gaseous Rh(allyl) (name: (allyl)rhodium) was studied in ωB97M-V//ωB97X-D3(BJ) (remark: not checked against measurements; more diffuse functions might bind the anion more), where its adiabatic electron affinity (EA_a) equals 0.10 eV and its vertical detachment energy of the anion equals 0.08 eV.
gaseous SbH2(NMe2) (name: (dimethylamido)dihydridoantimony) was studied in r²SCAN-D4//ωB97X-D3(BJ) (remark: not checked against measurements; the ion is at best metastable), where its adiabatic electron affinity (EA_a) equals 0.00 eV and its vertical detachment energy of the anion equals 1.04 eV.
gaseous WOF (name: fluorooxotungsten) was studied in CCSD(T)//ωB97X-D3(BJ) (remark: not checked against measurements; a ground state's spin is unsure), where its adiabatic electron affinity (EA_a) equals 1.84 eV and its vertical detachment energy of the anion equals 1.93 eV.
Within B2GP-PLYP-D3(BJ)//ωB97X-D3(BJ), gaseous GaMe2(vinyl) (name: dimethyl(vinyl)gallium) (remark: not checked against measurements; the ion is at best metastable) is found to have an adiabatic electron affinity (EA_a) of -0.06 eV and a vertical detachment energy of the anion of 0.65 eV.
Within CCSD(T)//ωB97X-D3(BJ), gaseous Si(CF3)Cl2 (name: dichloro(trifluoromethyl)silicon) is found to have an adiabatic electron affinity (EA_a) of 3.09 eV.
Within CCSD(T)//ωB97X-D3(BJ), gaseous Me2SO2 (name: dimethyl sulfone) (remark: not checked against measurements; the ion is at best metastable; a dipole-bound anion wouldn't show in this basis) is found to have an electron affinity (adiabatic, anion in loosely held pieces) of -0.40 eV.
gaseous ZnS (name: zinc monosulfide) was studied in ωB97M-V//ωB97X-D3(BJ), where its adiabatic electron affinity (EA_a) equals 2.35 eV.
Within ωB97M-V//ωB97X-D3(BJ), gaseous ZnEt(OSiMe3) (name: ethyl(trimethylsiloxo)zinc) (remark: not checked against measurements; the ion is at best metastable) is found to have an adiabatic electron affinity (EA_a) of -0.02 eV and a vertical detachment energy of the anion of 1.04 eV.
gaseous Re(NH2) (name: amidorhenium) was studied in CCSD(T)//ωB97X-D3(BJ) (remark: not checked against measurements; a structure keeps a stray imaginary mode), where its adiabatic electron affinity (EA_a) equals 0.84 eV.
gaseous SnMe3(OSiH3) (name: trimethyl(siloxo)tin) was studied in r²SCAN-D4//ωB97X-D3(BJ) (remark: not checked against measurements; the ion is at best metastable; a dipole-bound anion wouldn't show in this basis), where its adiabatic electron affinity (EA_a) equals 0.12 eV.
gaseous SbH2(vinyl) (name: dihydrido(vinyl)antimony) was studied in r²SCAN-D4//ωB97X-D3(BJ) (remark: not checked against measurements; the ion is at best metastable), where its adiabatic electron affinity (EA_a) equals -0.32 eV and its vertical detachment energy of the anion equals 0.68 eV.
Within ωB97M-V//ωB97X-D3(BJ), gaseous Ti(GeH3)Cl2 (name: dichloro(germyl)titanium) (remark: not checked against measurements) is found to have an adiabatic electron affinity (EA_a) of 2.42 eV.